Computed values

Li9NTe3 [Pm-3m]
functional: HSE06
computed VBM–CBM gap: 2.69 eV

epsilon-Au3In, uniaxial strain ε = -1% along [001]
functional: r²SCAN
electronic DOS in a window of about ±0.2 eV centered on the Fermi energy: 0.298 states/eV per atom